LiPSr in P63/mmc, hexagonal by r²SCAN+rVV10 → pressure derivative of the average refractive index (dn/dP) 3.66 10⁻³ per GPa, highest photoelastic stress coefficient 7.81 per TPa, maximum M2 (longitudinal acoustic mode) 2.23 10⁻¹⁵ s³/kg, Brillouin figure (n⁷p²/ρv)_max 142 10⁻⁹ m² s/kg